DFT results

- wurtzite GaN (space group P63mc), Ca on Ga's site next to P on N's site, net spin 1 μB at charge +2 and 0 μB at charge +1, in a metastable form at charge +1: HSE06 (remark: it has rearranged away from the named sites; one charge is never the lowest (negative U); such barriers missed their lab check, and real ones can be far lower) classical e⁻ capture barrier (CCD curve crossing, q_initial = +2) 1.06 eV, E_b (Marcus), electron capture, q = +2 1.04 eV, ΔE_b for h⁺ capture (Marcus), initial charge state +1 0.00 eV
- monoclinic ZrO2 (space group P21/c), Be on Zr's site, net spin 0 μB at charge 0 and 1 μB at charge -1, in a metastable form at charge 0: r2SCAN (remark: it has rearranged away from the named sites; the same atoms are lower as another defect; one charge is never the lowest (negative U); the host also self-traps holes; from an extrapolated curve; such barriers missed their lab check, and real ones can be far lower) hole capture barrier E_b (classical, CCD, initial charge state q = -1) 0.55 eV
- monoclinic Ga2O3, defect pair of the Ga vacancy and a substitutional Mg impurity at the Ga site (V_Ga–Mg_Ga), occupying the Ga(4 O, mean 1.84 Å) and Ga(6 O, mean 2.00 Å) sites, net magnetization 1 μB in charge state +1 and 2 μB in charge state 0, metastable configuration in charge states +1 and 0: HISS (remark: the same atoms are lower as another defect; may be a broken-symmetry spin state; one charge is never the lowest (negative U); the pair isn't bound at some charges; the host also self-traps holes; from an extrapolated curve; such barriers missed their lab check, and real ones can be far lower) hole capture barrier E_b (classical, CCD, initial charge state q = 0) 0.03 eV
- rutile TiO2 (space group P4_2/mnm, no. 136), substitutional Ru impurity at the Ti site (Ru_Ti), net spin moment: 3 μB for charge +1, 2 μB for charge 0, metastable defect configuration for charge +1: r2SCAN (remark: the carrier changes its orbital on the way; depends on the cell's size; from an extrapolated curve; such barriers missed their lab check, and real ones can be far lower) classical e⁻ capture barrier (CCD curve crossing, q_initial = +1) 0.04 eV
- ordered Hf0.5Zr0.5O2 (space group Pc, no. 7), substitutional Sb impurity at the Hf site (Sb_Hf), spin state with total moment 0 μB for defect charge +1 and 1 μB for defect charge 0: HISS (remark: one charge is never the lowest (negative U); the host also self-traps holes; such barriers missed their lab check, and real ones can be far lower) hole capture barrier E_b (classical, CCD, initial charge state q = 0) 1.84 eV, ΔE_b for h⁺ capture (Marcus), initial charge state 0 0.98 eV
- monoclinic HfO2 (space group P2_1/c, no. 14), defect pair of interstitial H and a substitutional Mg impurity at the Hf site (H_i–Mg_Hf), spin state with total moment 1 μB for defect charge 0 and 0 μB for defect charge -1: DD-r2SCAN (remark: one charge is never the lowest (negative U); the host also self-traps holes; from an extrapolated curve; such barriers missed their lab check, and real ones can be far lower) hole capture barrier E_b (classical, CCD, initial charge state q = -1) 0.00 eV, ΔE_b for h⁺ capture (Marcus), initial charge state -1 0.01 eV
- quartz (SiO2) (space group P3_221, no. 154), defect pair of interstitial H and a substitutional Zr impurity at the Si site (H_i–Zr_Si), spin state with total moment 0 μB for defect charge +1 and 1 μB for defect charge 0: HISS (remark: one charge is never the lowest (negative U); from an extrapolated curve; such barriers missed their lab check, and real ones can be far lower) classical e⁻ capture barrier (CCD curve crossing, q_initial = +1) 0.36 eV
- diamond cubic Si, defect pair of interstitial C and a substitutional Al atom (C_i–Al_Si), net spin moment: 1 μB for charge 0, 0 μB for charge -1, metastable defect configuration for charge 0: HSE06 (remark: from an extrapolated curve; such barriers missed their lab check, and real ones can be far lower) hole capture barrier E_b (classical, CCD, initial charge state q = -1) 1.10 eV
- wurtzite AlN (space group P63mc), Hf on Al's site next to a vacancy of N, net spin 1 μB at charge +3 and 0 μB at charge +2: HISS (remark: the pair isn't bound at some charges; such barriers missed their lab check, and real ones can be far lower) hole capture barrier E_b (classical, CCD, initial charge state q = +2) 0.01 eV, ΔE_b for h⁺ capture (Marcus), initial charge state +2 0.01 eV
- ZnGaInO4 (space group P2/m, no. 10), defect pair of the Ga vacancy and a substitutional Sn impurity at the Ga site (V_Ga–Sn_Ga), no cation disorder, net spin moment 1 μB in charge state +1 and 2 μB in charge state 0, charge state +1 being a metastable configuration: HSE06 (remark: may be a broken-symmetry spin state; one charge is never the lowest (negative U); the spin is unsure; from an extrapolated curve; such barriers missed their lab check, and real ones can be far lower) hole capture barrier E_b (classical, CCD, initial charge state q = 0) 0.02 eV, ΔE_b for h⁺ capture (Marcus), initial charge state 0 0.02 eV